According to r²SCAN+U+rVV10, hexagonal K3Mo2Br9 (space group P6_3/m, No. 176) has a calculated bandgap energy of 3.09 eV.
According to HSE, triclinic NaCu2UCl8 (space group P-1, No. 2) has a calculated bandgap energy of 1.02 eV.
At the r²SCAN+rVV10 level, Rb2LaDySe4 (space group P2/m) (remark: 4f levels left out) shows a calculated bandgap energy of 2.36 eV.
According to HSE, CsMo2O2(PO4)(P2O7) (space group P2/c) has a calculated bandgap energy of 3.11 eV.